- BaSrZnP₂ [Cmc2₁]: r2SCAN+rVV10 density 4.41 g/cm³, energy above competing phases -5 meV/atom, cohesive energy 3.71 eV/atom
- Cu2CdZn3Ga2S8 [P1]: r²SCAN density 4.37 g/cm³, energy above competing phases 15 meV/atom, cohesive energy 3.47 eV/atom
- K3AlF6 [Fm-3m], (100) surface: r2SCAN+rVV10 (remark: perhaps lowered by a distortion) surface energy 0.53 J/m2
- ThCr2Si2-type SrCo2Si2 [I4/mmm]: r²SCAN formation energy -0.46 eV/atom